DFT results

DFT-r2SCAN predicts that Gd5AgS8 (space group I-4) has a heat of formation of -2.1 eV/atom. DFT-r2SCAN predicts that Zr2Ni4Al3 (space group Cmce) has a heat of formation of -0.6 eV/atom.